DFT results

HSE06@PBE run on ordered Zr₀.₇₅Hf₀.₂₅O₂ (No. 115), +1% biaxial strain in the (001) plane finished: theoretical VBM–CBM gap = 6.0 eV
PET-OMAD-S (machine-learned potential) run on Ge₃SiSn₂ (No. 156), +1.5% biaxial strain in the (0001) plane finished: V/N = 27 Å³ per atom
SevenNet-l3i5 (machine-learned potential) run on BiLaO₆Sc₂ (No. 123) (remark: without LO-TO splitting) finished: highest Γ-point phonon frequency = 695 cm-1
PBE+D3(BJ) run on MgCaCl2Br2 (Cm) finished: formation energy per atom = -2.1 eV per atom
r²SCAN run on FeNiPt₂ (No. 123) finished: DOS near E_F (about ±0.2 eV) = 0.591 states/eV per atom, spin polarization around the Fermi energy = -51.69 %, max. atomic spin moment m_s = 3.462 μB
HSE06@PBE run on AlInO₃ (No. 167), on the lattice of LaAlO3 finished: theoretical minimum direct band gap = 3.104 eV
PBE+U run on Ag₂Fe₆GdSn₄ (No. 191) finished: V/N = 17 Å³ per atom
HSE06 run on Ti3ZrO8 (Pm), on the lattice of Ti3GeO8 finished: theoretical minimum direct band gap = 5.018 eV